DFT results

When NbCoBa4O8 in Cmmm is calculated with r2SCAN, the energy of formation is -2.78 eV per atom.
We ran r2SCAN on braggite Pt3PdS4 and found that its energy of formation is -0.50 eV per atom.
We ran r2SCAN+U on PbFe2As2O10H2 in C2/m and found that its energy of formation is -1.49 eV per atom.
When HfCo3B in Pm-3m is calculated with r2SCAN, the energy of formation is -0.30 eV per atom.
When AuRb2P in Cmcm is calculated with PBE, the energy of formation is -0.47 eV per atom.
When Be2Nb4ZrSi in I4/mcm is calculated with r2SCAN, the energy of formation is -0.28 eV per atom.
When CrTl3Br3Cl2 in C2/c is calculated with r2SCAN+U+rVV10, the energy of formation is -1.02 eV per atom.
When Bi2Ba2O2Se3 in C2/m is calculated with r2SCAN+rVV10, the energy of formation is -1.74 eV per atom.
When Cu2Eu4S5 in P-3m1 is calculated with PBE, the energy of formation is -1.62 eV per atom.
We ran r2SCAN on CoZr2Hf6 in Amm2 and found that its energy of formation is 0.04 eV per atom.
We ran r2SCAN on delafossite AlCuO2 in R-3m and found that its energy of formation is -2.29 eV per atom.
When MoCrAc2O6 in P21/m is calculated with r2SCAN+U, the energy of formation is -3.05 eV per atom.
Experiment gives CaMg(CO3)2 (dolomite, R-3) a formation enthalpy of -2326.3 kJ/mol (298 K). When CaMg(CO3)2 in R32 is calculated with r2SCAN, the energy of formation is -2.28 eV per atom.
When GaCdCsS3 in P2221 is calculated with r2SCAN, the energy of formation is -0.92 eV per atom.
When Be2LiRbCl6 in P1 is calculated with PBE, the energy of formation is -1.68 eV per atom.
When NbRbBr6 in C2/c is calculated with PBE, the energy of formation is -1.14 eV per atom.